Calculated properties

RhMo₃ (space group Pm-3n) | PET-OMat-S (machine-learned potential) | ΔEf 0.0 eV atom⁻¹
AlMg₂NaSeS₃ (space group Cm) | SCAN+rVV10 | ΔEf -1.5 eV atom⁻¹
BiCu₂Sr₂Sb (space group C2/m) | PBEsol | ΔEf -0.6 eV atom⁻¹
Bi2SbAu3F18 (space group Immm) | PET-MAD-S 1.6 (machine-learned potential) | ΔEf -1.8 eV atom⁻¹
Tl₅LaTe₄ (space group C2/m) | HSE06 | ΔEf -0.7 eV atom⁻¹
Ga2S5 (space group C2/m) | LDA | ΔEf -0.5 eV atom⁻¹
In₂Ba₃As₄ (space group C2/m) | SG4 (remark: doubtful: it includes the strain energy of another functional's geometry) | ΔEf -0.8 eV atom⁻¹
BiZn₂Ti₂La₄As₃O₄ (space group Fmm2) | HSE06 (remark: doubtful: it includes the strain energy of another functional's geometry) | ΔEf -2.0 eV atom⁻¹
PdAgZn2 (space group Fm-3m) | rev-vdW-DF2 (remark: doubtful: it includes the strain energy of another functional's geometry) | ΔEf -0.3 eV atom⁻¹
Ga₂Zr₃Hf₃O₂ (space group Cm) | r2SCAN | ΔEf -1.4 eV atom⁻¹
AlKSTe (space group I2₁2₁2₁) | PBEsol+D3(BJ) (remark: doubtful: it relaxed to a cell whose proportions differ from the given one's by over 8%) | ΔEf -1.0 eV atom⁻¹
ordered GeS₀.₅Te₀.₅ (space group P2₁/m) | r2SCAN | ΔEf -0.1 eV atom⁻¹
Ga₂InTe₂Se (space group Cm) | optB88-vdW (remark: doubtful: it includes the strain energy of another functional's geometry) | ΔEf -0.4 eV atom⁻¹
Ir₆Hf₃ScY₂ (space group Immm) | r2SCAN+SOC | ΔEf -0.9 eV atom⁻¹
WVO₄ (space group I4₁md) | r2SCAN+rVV10 (remark: doubtful: it includes the strain energy of another functional's geometry) | ΔEf -2.4 eV atom⁻¹
YLa₃Si₄ (space group Amm2) | r2SCAN | ΔEf -0.8 eV atom⁻¹